Compound; Symmetry; Method; Result
CuGaCl4; I-4; MACE-MPA-0 (machine-learned potential); "elastic constant C44 6.16 GPa; Poisson's ratio ν_H in the Hill approximation 0.219; longitudinal sound velocity v_l (polycrystalline) 2.237 km s⁻¹; transverse elastic wave velocity in the polycrystal 1.342 km s⁻¹; Debye temperature from elastic wave velocities 143.5 K"
rhombohedral MnWF6; No. 148; PET-OMat-S (machine-learned potential); "elastic constant C44 17.40 GPa; Poisson's ratio ν_H in the Hill approximation 0.119; longitudinal sound velocity v_l (polycrystalline) 2.643 km s⁻¹; transverse elastic wave velocity in the polycrystal 1.738 km s⁻¹; Debye temperature from elastic wave velocities 221.8 K"
rhombohedral Cd3HgS3Te; No. 160; Stillinger-Weber (force field); "elastic constant C44 27.93 GPa; Poisson's ratio ν_H in the Hill approximation 0.275; longitudinal sound velocity v_l (polycrystalline) 4.070 km s⁻¹; transverse elastic wave velocity in the polycrystal 2.268 km s⁻¹; Debye temperature from elastic wave velocities 250.7 K"
ZrTiRu; I4mm; PET-OMat-S (machine-learned potential); "elastic constant C44 56.26 GPa; Poisson's ratio ν_H in the Hill approximation 0.317; longitudinal sound velocity v_l (polycrystalline) 5.428 km s⁻¹; transverse elastic wave velocity in the polycrystal 2.812 km s⁻¹; Debye temperature from elastic wave velocities 362.6 K"
rhombohedral Ga2AlBAs4; No. 160; PBEsol; "elastic constant C44 42.03 GPa; Poisson's ratio ν_H in the Hill approximation 0.253; theoretical Vickers hardness (H_v, empirical model) 7.061 GPa; longitudinal sound velocity v_l (polycrystalline) 5.395 km s⁻¹; transverse elastic wave velocity in the polycrystal 3.104 km s⁻¹; Debye temperature from elastic wave velocities 375.6 K"
tetragonal HfTiNbC3; No. 107; SevenNet-l3i5 (machine-learned potential); "elastic constant C44 143.7 GPa; Poisson's ratio ν_H in the Hill approximation 0.230; longitudinal sound velocity v_l (polycrystalline) 7.569 km s⁻¹; transverse elastic wave velocity in the polycrystal 4.482 km s⁻¹; Debye temperature from elastic wave velocities 654.8 K"
CaLaPdCu; F-43m; r2SCAN; "elastic constant C44 22.62 GPa; Poisson's ratio ν_H in the Hill approximation 0.325; longitudinal sound velocity v_l (polycrystalline) 3.826 km s⁻¹; transverse elastic wave velocity in the polycrystal 1.947 km s⁻¹; Debye temperature from elastic wave velocities 227.8 K"
tetragonal BaSn2Ge2; No. 139; PET-OMat-S (machine-learned potential); "elastic constant C44 4.66 GPa; Poisson's ratio ν_H in the Hill approximation 0.436; longitudinal sound velocity v_l (polycrystalline) 3.062 km s⁻¹; transverse elastic wave velocity in the polycrystal 1.034 km s⁻¹; Debye temperature from elastic wave velocities 113.4 K"
rhombohedral MgGeSe3; No. 148; MACE-MPA-0 (machine-learned potential); "elastic constant C44 9.81 GPa; Poisson's ratio ν_H in the Hill approximation 0.383; longitudinal sound velocity v_l (polycrystalline) 3.785 km s⁻¹; transverse elastic wave velocity in the polycrystal 1.646 km s⁻¹; Debye temperature from elastic wave velocities 193.8 K"
tetragonal WNi6In; No. 123; PET-OMat-S (machine-learned potential); "elastic constant C44 93.90 GPa; Poisson's ratio ν_H in the Hill approximation 0.318; longitudinal sound velocity v_l (polycrystalline) 5.155 km s⁻¹; transverse elastic wave velocity in the polycrystal 2.661 km s⁻¹; Debye temperature from elastic wave velocities 382.8 K"
Mo2CuRh; P4/mmm; PET-MAD-S 1.6 (machine-learned potential); "elastic constant C44 106.1 GPa; Poisson's ratio ν_H in the Hill approximation 0.391"
tetragonal TiCuAl6; No. 123; PET-OMAD-S (machine-learned potential); "elastic constant C44 11.13 GPa; Poisson's ratio ν_H in the Hill approximation 0.358"
trigonal V2SiMoC4; No. 156; PET-OMat-S (machine-learned potential); "elastic constant C44 29.69 GPa; Poisson's ratio ν_H in the Hill approximation 0.378; longitudinal sound velocity v_l (polycrystalline) 7.472 km s⁻¹; transverse elastic wave velocity in the polycrystal 3.311 km s⁻¹; Debye temperature from elastic wave velocities 491.2 K"
tetragonal CaAlNbIr2; No. 119; PET-OMat-S (machine-learned potential); "elastic constant C44 35.83 GPa; Poisson's ratio ν_H in the Hill approximation 0.368; longitudinal sound velocity v_l (polycrystalline) 4.443 km s⁻¹; transverse elastic wave velocity in the polycrystal 2.033 km s⁻¹; Debye temperature from elastic wave velocities 253.0 K"
tetragonal Cu4P; No. 87; MACE-MPA-0 (machine-learned potential); "elastic constant C44 41.96 GPa; Poisson's ratio ν_H in the Hill approximation 0.397; longitudinal sound velocity v_l (polycrystalline) 4.629 km s⁻¹; transverse elastic wave velocity in the polycrystal 1.917 km s⁻¹; Debye temperature from elastic wave velocities 281.4 K"
tetragonal Ag2ZnSiTe4; No. 121; MACE-MPA-0 (machine-learned potential); "elastic constant C44 15.98 GPa; Poisson's ratio ν_H in the Hill approximation 0.357; longitudinal sound velocity v_l (polycrystalline) 3.168 km s⁻¹; transverse elastic wave velocity in the polycrystal 1.495 km s⁻¹; Debye temperature from elastic wave velocities 159.4 K"
AlPS4; I-4; MACE-MPA-0 (machine-learned potential); "elastic constant C44 22.25 GPa; Poisson's ratio ν_H in the Hill approximation 0.231; longitudinal sound velocity v_l (polycrystalline) 4.549 km s⁻¹; transverse elastic wave velocity in the polycrystal 2.691 km s⁻¹; Debye temperature from elastic wave velocities 310.3 K"
LiLa2AuO2Se2; P-4m2; MACE-MPA-0 (machine-learned potential); "elastic constant C44 8.71 GPa; Poisson's ratio ν_H in the Hill approximation 0.364; longitudinal sound velocity v_l (polycrystalline) 3.647 km s⁻¹; transverse elastic wave velocity in the polycrystal 1.685 km s⁻¹; Debye temperature from elastic wave velocities 210.2 K"
rhombohedral AcTlSe2; No. 166; PET-OMat-S (machine-learned potential); "elastic constant C44 18.40 GPa; Poisson's ratio ν_H in the Hill approximation 0.277; longitudinal sound velocity v_l (polycrystalline) 2.826 km s⁻¹; transverse elastic wave velocity in the polycrystal 1.569 km s⁻¹; Debye temperature from elastic wave velocities 159.1 K"
SrTa2O6; P-31m; PET-OMAD-S (machine-learned potential); "elastic constant C44 36.13 GPa; Poisson's ratio ν_H in the Hill approximation 0.310; longitudinal sound velocity v_l (polycrystalline) 4.690 km s⁻¹; transverse elastic wave velocity in the polycrystal 2.461 km s⁻¹; Debye temperature from elastic wave velocities 337.8 K"
Zr5TaC2N4; P-6m2; PET-OMAD-S (machine-learned potential); "elastic constant C44 126.1 GPa; Poisson's ratio ν_H in the Hill approximation 0.241; longitudinal sound velocity v_l (polycrystalline) 7.087 km s⁻¹; transverse elastic wave velocity in the polycrystal 4.139 km s⁻¹; Debye temperature from elastic wave velocities 600.2 K"
tetragonal TaV4Mo3; No. 123; PET-OMat-S (machine-learned potential); "elastic constant C44 17.10 GPa; Poisson's ratio ν_H in the Hill approximation 0.428; longitudinal sound velocity v_l (polycrystalline) 5.130 km s⁻¹; transverse elastic wave velocity in the polycrystal 1.822 km s⁻¹; Debye temperature from elastic wave velocities 251.0 K"
hexagonal Ti3IrCuIn3; No. 174; PET-MAD-S 1.6 (machine-learned potential); "elastic constant C44 73.73 GPa; Poisson's ratio ν_H in the Hill approximation 0.275; longitudinal sound velocity v_l (polycrystalline) 4.567 km s⁻¹; transverse elastic wave velocity in the polycrystal 2.543 km s⁻¹; Debye temperature from elastic wave velocities 324.8 K"
rhombohedral Mg2Hg3STe4; No. 160; PET-OMat-S (machine-learned potential); "elastic constant C44 7.71 GPa; Poisson's ratio ν_H in the Hill approximation 0.373; longitudinal sound velocity v_l (polycrystalline) 2.873 km s⁻¹; transverse elastic wave velocity in the polycrystal 1.292 km s⁻¹; Debye temperature from elastic wave velocities 134.1 K"